DFT results

| Formula | Case | Theory | Remark | Result |
|---|---|---|---|---|
| polar orthorhombic (Pca21) ZrO2 with Ga on 6.25% of the cation sites and F on 3.12% of the anion sites | stress-free, one quasi-random Zr30Ga2O62F2 cell, uniform polarization reversal with oxygen crossing the cation planes, through Pbcm | r²SCAN+rVV10 | - | saddle-point volume per cation site 32.91 Å³; computed electronic band gap (at the transition state) 4.51 eV |
| planar-constrained hexagonal h-GaN with 8.33% of the cations replaced by Lu | Ga44Lu4N48 SQS supercell, one configuration, coherent with wurtzite (0001) at +2% biaxial strain | r²SCAN+rVV10 | - | V per cation 22.70 Å³; c/a lattice parameter ratio 1.478; half the trace of the in-plane stress tensor (tensile positive) -8.6 GPa |
| HfO2 in the polar orthorhombic phase (space group Pca2_1, No. 29) with uncompensated V_O on 6.25% of O sites | homogeneous switching, Pca2_1 → Pbcm → Pca2_1 with O crossing the cation planes, stress-free Hf32O60 cell | r²SCAN+rVV10 | - | saddle-point volume per cation site 31.51 Å³; computed electronic band gap (at the transition state) 1.70 eV |
| planar-constrained hexagonal h-GaN with 4.17% of the cations replaced by B | zero stress, one Ga46B2N48 special quasirandom structure (SQS) | r²SCAN+rVV10 | - | V per cation 22.17 Å³; c/a lattice parameter ratio 1.489 |
| monoclinic (P21/c) HfO2 with uncompensated vacancies on 3.12% of the O sites | clamped to the polar phase's (111) plane at +2% biaxial strain, in its own lowest orientation, Hf32O62 cell | r²SCAN+rVV10 | - | V per cation 33.01 Å³; half the trace of the in-plane stress tensor (tensile positive) -2.6 GPa |
| Pca21-phase Hf0.5Zr0.5O2 doped with 6.25% Al and 6.25% Ga (cation-site basis) and containing 3.12% compensating O vacancies (O-site basis) | zero stress, one Hf14Zr14Al2Ga2O62 special quasirandom structure (SQS) | r²SCAN+rVV10 | the polar phase is strongly distorted | V per cation 33.20 Å³; mean anion polar displacement (fluorite reference) 0.188 Å |
| polar o-Hf0.5Zr0.5O2 with 9.38% of the cations replaced by Mn and 4.69% of the O sites left vacant as compensation | zero stress, one Zr15Hf14Mn3O61 special quasirandom structure (SQS) | r²SCAN+rVV10 | - | V per cation 33.40 Å³; mean anion polar displacement (fluorite reference) 0.239 Å; N↑ − N↓ spin moment per cell, starting from parallel spins 15 μ_B |
| Pca21-phase Hf0.5Zr0.5O2 doped with 3.12% Ga and 3.12% Sc (cation-site basis) and containing 1.56% compensating O vacancies (O-site basis) | zero pressure, single Hf15Zr15GaScO63 SQS realization, uniform (no nucleation or domain walls) switching via Pbcm with through-plane O displacement past the cations | r²SCAN+rVV10 | - | saddle-point volume per cation site 32.62 Å³; computed electronic band gap (at the transition state) 3.82 eV |
| wurtzite AlN containing 16.7 at.% lanthanum relative to total cations | (0001) film, equibiaxial strain -2%, one SQS realization (Al40La8N48), lowest unconstrained path found for polarization switching in 48 f.u. | r²SCAN+rVV10 | - | saddle-point volume per cation site 23.47 Å³; c/a (TS) 1.685; computed electronic band gap (at the transition state) 2.71 eV |
| cubic rocksalt (B1) AlN doped with hafnium on 12.5% of the cation sites, charge-balanced by vacancies on 4.17% of the cation sites | zero stress, one Al40Hf6N48 special quasirandom structure (SQS) | r²SCAN+rVV10 | - | V per cation 17.57 Å³ |
| orthorhombic antipolar HfO2 (space group No. 61, Pbca) containing calcium on 3.12% of its cation sites and charge-balancing oxygen vacancies on 1.56% of its O sites | zero stress, one Hf31CaO63 special quasirandom structure (SQS) | r²SCAN+rVV10 | - | V per cation 33.08 Å³ |
| tetragonal (P42/nmc) HfO2 with Si on 6.25% of the cation sites | clamped to the polar phase's (111) plane at 0% biaxial strain, in its own lowest orientation, one quasi-random Hf30Si2O64 cell | r²SCAN+rVV10 | the tetragonal cell is distorted, and is tetragonal only on average | V per cation 33.28 Å³; half the trace of the in-plane stress tensor (tensile positive) 3.2 GPa |
| antipolar HfO2 (orthorhombic, Pbca, No. 61) with cation-site occupancies of 12.5% La and 6.25% Ce and a compensating O-site vacancy fraction of 3.12% | zero stress, one Hf26La4Ce2O62 special quasirandom structure (SQS) | r²SCAN+rVV10 | - | V per cation 34.85 Å³ |
| wurtzite Ga0.75Sc0.25N containing 8.33 at.% yttrium relative to total cations | zero external stress, single Ga32Sc12Y4N48 SQS cell, concerted ferroelectric switching via layered hexagonal geometry | r²SCAN+rVV10 | - | saddle-point volume per cation site 24.06 Å³; c/a (TS) 1.326; computed electronic band gap (at the transition state) 1.83 eV |
| zinc blende Al0.67Sc0.33N with Lu on 12.5% of the cation sites | stress-free, one quasi-random Al26Sc16Lu6N48 cell | r²SCAN+rVV10 | - | V per cation 24.65 Å³ |
| planar-constrained hexagonal h-ZnO with 66.7% of the cations replaced by Mg | Mg32Zn16O48 SQS supercell, one configuration, coherent with wurtzite (0001) at +1% biaxial strain | r²SCAN+rVV10 | - | V per cation 20.83 Å³; c/a lattice parameter ratio 1.351; half the trace of the in-plane stress tensor (tensile positive) -18.4 GPa |
| orthorhombic antipolar ZrO2 (space group No. 61, Pbca) containing yttrium on 6.25% of its cation sites and charge-balancing oxygen vacancies on 1.56% of its O sites | coherent with the (111) plane of the polar phase at +1% biaxial strain, in its own most stable orientation, one SQS supercell (Zr30Y2O63) | r²SCAN+rVV10 | - | V per cation 34.44 Å³; half the trace of the in-plane stress tensor (tensile positive) 3.9 GPa |
| Hf0.5Zr0.5O2, polar orthorhombic phase (Pca21) | (111) film, equibiaxial strain +1%, one SQS realization (Hf16Zr16O64), lowest unconstrained path found for polarization switching in 32 f.u. | r²SCAN+rVV10 | - | saddle-point volume per cation site 33.65 Å³; computed electronic band gap (at the transition state) 4.60 eV |
| antipolar orthorhombic (Pbca) ZrO2 with Zn on 9.38% of the cation sites and compensating vacancies on 4.69% of the O sites | stress-free, one quasi-random Zr29Zn3O61 cell | r²SCAN+rVV10 | - | V per cation 33.51 Å³ |
| Sr-Sn codoped zincblende AlN with 16.7% and 16.7% of the cations replaced, respectively | zero stress, one Al32Sr8Sn8N48 special quasirandom structure (SQS) | r²SCAN+rVV10 | - | V per cation 25.01 Å³ |
| wurtzite Al0.75Sc0.25N containing 16.7 at.% yttrium relative to total cations | film orientation (0001), +2% biaxial strain, Al28Sc12Y8N48 simulation cell, one quasi-random structure | r²SCAN+rVV10 | - | V per cation 24.90 Å³; c/a lattice parameter ratio 1.439; mean wurtzite internal parameter u 0.4132; half the trace of the in-plane stress tensor (tensile positive) 4.4 GPa |
| Sr-Sn codoped zincblende AlN with 4.17% and 4.17% of the cations replaced, respectively | zero stress, one Al44Sr2Sn2N48 special quasirandom structure (SQS) | r²SCAN+rVV10 | - | V per cation 21.81 Å³ |
| layered hexagonal (held flat) GaN with Sb on 8.33% of the cation sites | stress-free, one quasi-random Ga44Sb4N48 cell | r²SCAN+rVV10 | - | V per cation 23.23 Å³; c/a lattice parameter ratio 1.408 |
| planar-constrained hexagonal h-AlN with 50% of the cations replaced by Sc | Al24Sc24N48 SQS supercell, one configuration, coherent with wurtzite (0001) at +2% biaxial strain | r²SCAN+rVV10 | - | V per cation 22.64 Å³; c/a lattice parameter ratio 1.271; half the trace of the in-plane stress tensor (tensile positive) -5.3 GPa |
| Pca21-phase Hf0.5Zr0.5O2 with calcium on 3.12% of its cation sites, 1.56% of its O sites vacant to compensate and a further 1.56% vacant without compensation | fully relaxed, one Zr16Hf15CaO62 SQS, uniform switching through the tetragonal P4_2/nmc structure | r²SCAN+rVV10 | - | saddle-point volume per cation site 33.68 Å³; computed electronic band gap (at the transition state) 1.63 eV |
| t-HfO2:Ce (P42/nmc, Ce/total cations = 12.5%, dopants grouped on neighboring cation sites) | no external stress, supercell composition Hf28Ce4O64 | r²SCAN+rVV10 | the tetragonal cell is distorted, and is tetragonal only on average | V per cation 34.09 Å³ |
| polar o-HfO2 with 6.25% of the cations replaced by Al and 1.56% of the O sites left vacant as compensation | (001)-oriented film at +2% epitaxial strain, biaxial, one Hf30Al2O63 special quasirandom structure, uniform switching through the t-phase | r²SCAN+rVV10 | the tetragonal structure is no minimum here, so the path may pass by others | saddle-point volume per cation site 34.01 Å³; computed electronic band gap (at the transition state) 4.07 eV |
| tetragonal P42/nmc Hf0.5Zr0.5O2 with Cr substituting 6.25% of the cation sites and charge-compensating vacancies on 1.56% of the O sites | zero stress, one Hf15Zr15Cr2O63 special quasirandom structure (SQS) | r²SCAN+rVV10 | the tetragonal cell is distorted, and is tetragonal only on average | V per cation 33.38 Å³; N↑ − N↓ spin moment per cell, starting from parallel spins 6 μ_B |
| layered hexagonal (held flat) AlN with Sc on 8.33% of the cation sites | clamped to the wurtzite phase's (0001) plane at -2% biaxial strain, one quasi-random Al44Sc4N48 cell | r²SCAN+rVV10 | - | V per cation 18.60 Å³; c/a lattice parameter ratio 1.471; half the trace of the in-plane stress tensor (tensile positive) -49.5 GPa |
| polar orthorhombic (Pca21) ZrO2 with Gd on 6.25% of the cation sites and compensating vacancies on 1.56% of the O sites | clamped to the polar phase's (001) plane at -1% biaxial strain, in its own lowest orientation, one quasi-random Zr30Gd2O63 cell | r²SCAN+rVV10 | - | V per cation 33.94 Å³; half the trace of the in-plane stress tensor (tensile positive) -4.5 GPa |
| Zn/Hf co-substituted wurtzite Al0.75Sc0.25N with cation-site fractions of 2.08% Zn and 2.08% Hf | zero stress, one Al34Sc12HfZnN48 special quasirandom structure (SQS) | r²SCAN+rVV10 | - | V per cation 22.68 Å³; c/a lattice parameter ratio 1.552; mean wurtzite internal parameter u 0.3910 |
| polar orthorhombic (Pca21) HfO2 with La on 6.25% of the cation sites, Si on 3.12% of the cation sites and compensating vacancies on 1.56% of the O sites | stress-free, one quasi-random Hf29La2SiO63 cell | r²SCAN+rVV10 | a more distorted form of the stress-free polar phase is lower | V per cation 33.91 Å³; mean anion polar displacement (fluorite reference) 0.243 Å |